Simulation summary

| crystal | symmetry | method | mean atomic volume [Å³/atom] |
|---|---|---|---|
| tetragonal ordered PbZr$_{0.5}$Ti$_{0.5}$O$_{3}$ | P4mm, #99 | PW91 | 14.1 |
| tetragonal Zr$_{2}$Al | I4/mcm, #140 | r2SCAN meta-GGA | 21.0 |